Calculated properties

Mg₃LiGe₈ [R3̄m, no. 166] / HISS / calculated band gap: 0.0 eV